Simulation summary

## loss of Cl⁻ from OsOCl on gas-phase electron attachment to leave neutral OsO
B2GP-PLYP-D3(BJ)//ωB97X-D3(BJ) results
remark: not checked against measurements; a ground state's spin is unsure; lacks the spin-orbit correction
thermochemical onset at 0 K: 0.98 eV

## interstitial O in amorphous In-Zn-O with an In/Zn atomic ratio of 2/1, site whose relaxed q = 0 state is a peroxy group, bonds in Å: first O to Zn 2.08, In 2.18 and In 2.44, second O to In 2.26 and 2.27
DD-PBE0 results
remark: a learned potential made the glass; not checked against measurements, and a related check on crystals missed; a single hole may be bound too weakly; one site in one model; includes a lasting rearrangement of the glass
effective correlation energy U: -0.97 eV

## the gas-phase dissociation Sc(SH) → Sc + SH
ωB97M-V//ωB97X-D3(BJ) results
remark: not checked against measurements; a ground state's spin is unsure; spin-contaminated
dissociation energy at 0 K: 3.20 eV

## bare monoclinic WO3(001), ordered monolayer of the thiol C11H24OS (R-SH → RS* + H*, R = 11-hydroxyundecyl, H* on a surface anion), 3.69 molecules per nm², 2 per cell
rev-vdW-DF2 results
remark: this kind of calculation missed its lab check; such changes were mostly too negative; protons moved, so the layer isn't quite the equation's product
ΔWF upon coating (vacuum-level offset, band bending not included): -1.39 eV

## amorphous InGaZnO4 with 6.9 OH groups/nm², F atom (bonded to In of the surface; F-surface In 2.09 Å) of reacted ClF3 (split into ClF2O (with O from the slab, on In) and F (on In)), 0.86 nm⁻² coverage
r2SCAN+rVV10 results
remark: one small patch, and a learned potential made the glass; the surface is metastable, as it has a lower form; other products may be lower
height above the topmost non-hydrogen atom of the adsorbate-free surface: -0.5 angstrom

## gas-phase ion-pair formation e⁻ + ZnMeF → ZnF⁻ + CH3⁺ + e⁻
r2SCAN-D4//ωB97X-D3(BJ) results
remark: not checked against measurements
thermochemical onset at 0 K: 11.35 eV

## bare Cu(111) versus amorphous HfO2 with 6.7 OH per nm², initial uptake of MoO2Cl2 after the inhibitor acetylacetone (enol) (100 Pa; a full layer wherever it stays), precursor at 10 Pa
transition-state theory on optB88-vdW//r2SCAN+rVV10 (no better than guessing on published processes) results
remark: r2SCAN+rVV10 missed its lab check on sticking probabilities; first steps on ideal surfaces, not a film's selectivity; one patch of a glass that a learned potential made; the limits are for a further step that takes 1 s or no time; this approach missed its lab check on selectivity; uptake on Cu(111) is rough; uptake on HfO2 is rough
log10 uptake-rate ratio, Cu(111) over HfO2, at 250 °C (lower bound): 1.7
upper estimate of log10 of the uptake rate on Cu(111) relative to HfO2 at 250 °C: 7.4

## Zr-doped InGaZnO4 (R3m, 6.25% of In sites, 7.7×10²⁰ cm⁻³), layered Ga/Zn ordering, periodically repeated neutral impurities, r2SCAN lattice of the pure host crystal, spin-orbit coupling not included
LAK on r2SCAN geometries results
remark: the same calculation in HSE06 missed its lab check
calculated ΔE_g (undoped host, same electron density, jellium background): 0.010 eV
blue shift of the absorption edge of the undoped host at the same electron concentration in jellium: 0.990 eV
Drude effective mass of the pure host with as many conduction electrons on a homogeneous positive background: 0.393 m_0
bare plasma frequency ω_p of the dopant-free host with equally many electrons in jellium: 1.64 eV

## YPt2Sn (space group P63/mmc), r2SCAN structure
HSE06 + Boltzmann transport with a constant mean free path results
remark: the same calculation in r2SCAN missed its lab check; so anisotropic that a polycrystal's value can lie far from the mean
ordinary Hall effect (OHE) coefficient in a weak a-axis magnetic field at 295 K (negative for electrons): 2.60 ×10⁻¹⁰ m³/C
normal Hall coefficient at 295 K in a weak magnetic field parallel to c (negative for n-type conduction): 4.74 ×10⁻¹⁰ m³/C
ordinary Hall effect (OHE) coefficient averaged over orientations at 295 K (weak field, negative for electrons): 3.31 ×10⁻¹⁰ m³/C

## aqueous [Mg(C2O4)(H2O)4], octahedral, singlet, ligand bound by 2 carboxyl O; ligand, in any protonation state: oxalate
ωB97M-V/SMD//B3LYP-D4 with no outer waters results
IAO charge on Mg: 1.65 e
intrinsic atomic orbital charge on the oxalate ligand: -1.86 e
average net charge per water ligand from IAO population analysis: 0.05 e
maximum hydrogen IAO charge: 0.435 e

## monoclinic ZrO2, Cl–O complex (Cl_O–O_i), global-minimum configuration found for each charge state
HSE06 hybrid DFT results
remark: not checked against measurements
(+1/-1) charge transition level above the VBM: 2.14 eV
rate of change with pressure of E_T − E_V for the (+1/-1) level: 2 meV/GPa
pressure coefficient of E_C − ε(+1/-1): -5 meV/GPa

## β-Si3N4, Si-site Ag (Ag_Si), spin magnetic moments of 1 and 0 μB in charge states -2 and -3, respectively
r2SCAN + one-dimensional multiphonon theory with HSE06 coupling results
remark: from an extrapolated curve; other routes probably dominate; such values missed their lab check badly, and real capture can be far faster
direct non-radiative multiphonon capture cross-section for holes at 300 K, defect initially in charge state -3: 9.7e-23 cm²

## S–Re pair (neutral atoms, isolated), lowest-energy state found, μ > 0 for Re(δ+) polarity
scalar-relativistic r2SCAN results
dipole moment at a separation of 0.6 Å: -0.47 D
dipole moment at a separation of 0.7 Å: 0.21 D
dipole moment at a separation of 0.8 Å: 1.10 D
dipole moment at a separation of 0.9 Å: 1.34 D
dipole moment at a separation of 1 Å: 1.70 D
dipole moment at a separation of 1.1 Å: -1.71 D

## gaseous ZrF(OH)3⁺, doublet, cation of: fluorotrihydroxozirconium
ωB97X-D3(BJ) results
θ_max(O–Zr–O): 118 °

## interstitial O atom in the vicinity of the a-HfO2/a-SiO2 interface, in amorphous SiO2, 0.7 Å from interface 2, coordinated by 1 Hf and 1 Si in charge state 0 and by 2 Hf and 1 Si in charge state -2
HSE06 hybrid DFT results
remark: one site in one model; its depth differs with its charge
total spin magnetization in charge state -2: 0.00 μB
length of the shortest bond formed by the O atom, with Si, charge state -2: 1.616 angstrom
IAO charge of the O atom, charge state -2: -0.85 e

## H-covered AlN(000-1), reaction Mg(C5H5)2(g) + H* → MgC5H5* + C5H6(g) (exchange with a surface group; the molecule's C atom bonds to the surface group's H atom, and the rest of the molecule stays on the surface) at a surface N atom, H on three top atoms in four, 1.00 nm² cell
rev-vdW-DF2//r2SCAN+rVV10 results
remark: not checked against measurements
adsorption energy before reaction (negative if bound): -0.68 eV
energy of the separated products relative to the separated reactants: -0.07 eV
pre-desorption reaction energy, from separated reactants to adsorbed products: 0.36 eV

## aqueous half-reaction [Sn(C2O4)(OH)2(H2O)2] + 2 H⁺ + 2 e⁻ ⇌ [Sn(C2O4)(H2O)2] + 2 H2O, ligand, in any protonation state: oxalate
r2SCAN-D4/SMD//B3LYP-D4 with no outer waters results
remark: the same calculation in ωB97M-V/SMD missed its lab check; the method's mean absolute error on like measurements is 0.26 V
standard reduction potential E° versus the standard hydrogen electrode: 0.30 V

## antiperovskite AuCa3N, r2SCAN lattice parameters and atomic positions
r2SCAN+SOC + Boltzmann transport with a constant relaxation time results
remark: the same calculation in r2SCAN missed its lab check on Hall coefficients for a constant mean free path; the mean Hall coefficient's sign depends on the scattering that is assumed
ordinary R_H at 295 K (low-field limit, negative if electron-like): 3.40 ×10⁻¹⁰ m³/C

## removal of one neutral chlorine atom from AlCl(NH2)2⁺ in vacuum to leave Al(NH2)2⁺
ωB97M-V//ωB97X-D3(BJ) results
remark: not checked against measurements
dissociation energy at 0 K: 2.38 eV

## Al7GaN8 (space group Cm), Ga-site Y (Y_Ga), ordered alloy
r2SCAN with HSE06 band edges + a polaron self-interaction correction results
remark: such peaks were too low in GaN
emission maximum assuming radiative electron capture by a center of charge +1: 4.13 eV

## the aqueous oxidation of the Si-H bond of Si(GeH3)F2-H (a cluster model of SiGe) by HO2⁻, 3 further explicit waters, etchant at 1 mol/L, multistep oxidation
ωB97M-V/SMD//B3LYP-D4 results
remark: this method missed its lab check; probably too high, as this functional overestimates saddles with a long O-O bond
electronic energy of the second transition state relative to the separated reactants (H-O forms, Si-H breaks, O-O breaks and H transfer): -30.5 kJ/mol

## HfO2 (space group Pca21), O-site C (C_O), defect charge +1, S = 1/2, O position (4 × Hf, d_avg = 2.18 Å), ~C1 point symmetry
DD-PBE0 on HSE06 geometries results
remark: the electron may be partly the host's own
net unpaired spin on all carbon atoms combined: 0.64 electrons
net unpaired spin on all hafnium atoms combined: 0.11 electrons
net unpaired spin on all oxygen atoms combined: 0.25 electrons

## (111) surface of rhodium covered by one quarter of a monolayer of sulfur
r2SCAN+rVV10 results
remark: the slab's magnetism may be an artefact; the added element's arrangement is assumed
electron work function: 5.38 eV

## Ge–O bond-breaking reaction in aqueous HF2⁻ etching of SiGe oxide, modeled by the Ge(OH)3-OSiH3 cluster, 3 extra explicit H2O, [etchant] = 1 M, associative pathway
ωB97M-V/SMD//B3LYP-D4 results
remark: this method missed its lab check
E_el(reactant complex) − E_el(separated reactants): -59.2 kJ mol⁻¹
TS1 electronic energy relative to the free reactants (Ge-F bond forms): -47.3 kJ mol⁻¹
E_elec rel. to isolated reactants (INT, adduct): -71.5 kJ mol⁻¹
electronic energy of the second transition state (Ge–O bond breaking with hydrogen transfer) with respect to the isolated reactants: -40.7 kJ mol⁻¹
product complex (PC) electronic energy relative to infinitely separated reactants: -94.3 kJ mol⁻¹

## charge-compensated Sb-doped tetragonal ZrO2 (P42/nmc) with Sb on 18.8% of cation sites and vacancies on 4.69% of O sites, unstressed, disorder represented by a single Zr26Sb6O61 quasirandom cell
HSE06 hybrid DFT results
remark: not checked against measurements; the tetragonal cell is distorted, and is tetragonal only on average
average ion-clamped dielectric constant ε_∞: 4.89

## 3C polytype of SiC (F-43m) in which arsenic substitutes for 1.56% of the silicon atoms (7.6×10²⁰ dopants per cm³), neutral dopants in a periodic supercell, undoped r2SCAN lattice parameters, without SOC
HSE06 on r2SCAN geometries results
remark: not checked against measurements
E_F − E_C (undoped host with the same number of electrons in jellium): 0.436 eV

## disordered RuO2 layer on Ru(0001), with 3.8 OH per nm² (a model of ruthenium's native oxide), reaction MoCl5 → MoCl4* + Cl* at a full inhibitor layer of (dimethylamino)trimethylsilane (bound by SiMe3(NMe2) + H* → SiC3H9* + C2H7N; 2.5 per nm²), 1.57 nm² cell
rev-vdW-DF2//r2SCAN+rVV10 results
remark: not checked against measurements; its electronic state is in doubt; one patch of a glass that a learned potential made; the top may be a constrained point on the way into the layer
TS energy relative to separated reactants: 0.54 eV
E_a from the adsorbed state: 1.14 eV
change in transition-state energy due to the inhibitor (inhibited − uninhibited, most favorable site on each): 2.29 eV

## O-vacancy defect near the Hf0.5Zr0.5O2(100) (orthorhombic)/SiO2 (amorphous) interface, 3.3 Å from interface 2 in a-SiO2, coordinated by 2 Si
HSE06 hybrid DFT results
remark: one site in one model; this method missed its lab check
Fermi contact coupling of 29Si at the atom carrying the most spin, charge state +1: -274.2 MHz

## amorphous InGaZnO_x (In/Ga/Zn molar ratio 1/1/4), O atom (bonded to 1 Ga and 3 Zn; 3.05 Å from the defect) at an O vacancy (charge 0; the missing O was bonded to 4 Zn; nearest metals Zn at 1.7 Å, Zn at 1.9 Å, Zn at 1.9 Å, Zn at 3.0 Å and In at 3.4 Å)
r2SCAN meta-GGA results
remark: such values missed their lab check; a learned potential made the glass
¹⁷O quadrupolar coupling constant C_Q: -1.48 MHz
electric-field-gradient (EFG) asymmetry η: 0.54

## reaction Ir(EtCp)(cod)* → Ir(cyclo[CCH2CH2CHCHCH2CH2CH])(EtCp)* + H* on Ir(111) precovered with 0.6 (EtCp) per nm², 1.61 nm² cell, cod: 1,5-cyclooctadiene
rev-vdW-DF2 results
remark: this method missed its lab check on clean surfaces' barriers; any barrier to entering the layer is left out
E_TS relative to the gas-phase reactant: -0.70 eV

## fully strained AlAs on (001) GaAs, As atom (bonded to 4 Al at 2.46 Å; 2.1 Å into the AlAs from the interface) in a stack
HSE06 hybrid DFT results
remark: one small model of the interface
IAO partial charge on As in the ground state: -0.33 e

## bare Cu(111), surface Cu atom (bonded to 9 Cu, and to F of the adsorbate; level with the adsorbate-free surface's top heavy atom; one of 7 alike) beside reacted BrF3 (split into Br (on Cu) and 3 × F (on Cu)), coverage 1.14 per nm²
r2SCAN on r2SCAN+rVV10 geometries results
remark: other products may be lower
ground-state QTAIM charge of Cu: 0.19 e
Bader charge on Cu in the core-hole state, including the charge of the hole: 0.68 e
full span of initial-state Cu 2p3/2 XPS shifts within the set of like atoms (highest − lowest): 0.08 eV